Simulation summary

At the LAK on r2SCAN geometries level, an O atom (bonded to 3 In and 1 Zn at 1.97 to 2.21 Å) in amorphous phase of InGaZnO4 (270 K/ps quench) (defect-free, quenched sample 7) (remark: such values missed their lab check; a learned potential made the glass) shows an electric quadrupole coupling constant C_Q of the O-17 nucleus of 1.92 MHz.